DFT results

compound & symmetry & functional & ΔE$_f$ [eV atom⁻¹] \\
\hline
monoclinic Cs$_2$VI$_5$Cl & Cm & r2SCAN+U+rVV10 & -1.17 \\
orthorhombic KLi$_2$CrH$_6$ & Pnnm & r²SCAN & -0.28 \\
monoclinic RbUCl$_5$ & C2/c & r2SCAN+U & -2.16 \\
orthorhombic Hf$_2$Zn$_3$Ga & Fmmm & r²SCAN & -0.38 \\
trigonal BiZrNbO$_6$ & P$\bar{3}$1c & r²SCAN & -2.71 \\
LiNpCu2P2 & P-3m1 & r²SCAN & -0.83 \\
CaCo3Pd4O12 & Im-3 & r2SCAN+U & -1.05 \\
monoclinic Ti$_8$C$_4$Bi & C2/m & r²SCAN & -0.73 \\
monoclinic Sc$_4$RuIn & C2/c & r²SCAN & -0.41 \\
Rb3SmHo2Te6 & C2/m & r2SCAN+rVV10 & -1.65 \\
CaCuScTe3 & Pnma & r2SCAN+rVV10 & -1.24 \\
tetragonal Ni$_{12}$Zn$_3$Ga & P4/mmm & r²SCAN & -0.15 \\